Ru_Mg in MgZn₃Se₄ (P4̄3m) (chemically ordered alloy) was studied in r2SCAN (remark: this charge state isn't settled), where its ruthenium Bader net charge at a total defect charge of 0 equals 0.65 e.